{"formula": "hexagonal InWN₂", "sg": "P-6m2", "xc": "r2SCAN, from the optical spectrum", "intraband plasma frequency [eV]": 4.67}
{"formula": "hexagonal TaAs", "sg": "P-6m2", "xc": "r2SCAN+rVV10, from the optical spectrum", "intraband plasma frequency [eV]": 1.92}
{"formula": "Sc18O4N13H", "sg": "P4/mmm", "xc": "r2SCAN, from the optical spectrum", "intraband plasma frequency [eV]": 3.60}
{"formula": "Ca2YC6", "sg": "Immm", "xc": "r2SCAN, from the optical spectrum", "intraband plasma frequency [eV]": 4.00}
{"formula": "trigonal SrZr₂N₃", "sg": "P-3m1", "xc": "r2SCAN, from the optical spectrum", "intraband plasma frequency [eV]": 4.35}
{"formula": "CsNdCuTe3", "sg": "P21/m", "xc": "r2SCAN, from the optical spectrum", "intraband plasma frequency [eV]": 1.67}
{"formula": "monoclinic Na₃SrNiBi₅", "sg": "P2₁/m", "xc": "r2SCAN, from the optical spectrum", "intraband plasma frequency [eV]": 5.87}
{"formula": "tetragonal Pd₄ZnAl₃", "sg": "P4/mmm", "xc": "r2SCAN, from the optical spectrum", "intraband plasma frequency [eV]": 7.55}
{"formula": "Lu3AsSeS", "sg": "Imm2", "xc": "r2SCAN+rVV10, from the optical spectrum", "intraband plasma frequency [eV]": 5.45}
{"formula": "rhombohedral Sn₂Se₃", "sg": "R-3m", "xc": "r2SCAN, from the optical spectrum", "intraband plasma frequency [eV]": 3.45}
{"formula": "rhombohedral Na₂Zn₉Al₈", "sg": "R-3m", "xc": "r2SCAN, from the optical spectrum", "intraband plasma frequency [eV]": 5.17}
{"formula": "rhombohedral La₄In₃", "sg": "R-3", "case": "wavelength: 350, thickness: 10", "xc": "PBEsol, from the optical spectrum", "intraband plasma frequency [eV]": 1.67}
{"formula": "B2 HfCo", "sg": "Pm-3m", "xc": "r2SCAN+rVV10, from the optical spectrum", "intraband plasma frequency [eV]": 4.80}
{"formula": "Li5CaLaTe2", "sg": "P4/nmm", "xc": "r2SCAN, from the optical spectrum", "intraband plasma frequency [eV]": 2.34}
{"formula": "Sr3C6F5", "sg": "P-6m2", "xc": "r2SCAN, from the optical spectrum", "intraband plasma frequency [eV]": 3.47}
{"formula": "orthorhombic LuSe₂", "sg": "Immm", "xc": "r2SCAN, from the optical spectrum", "intraband plasma frequency [eV]": 4.22}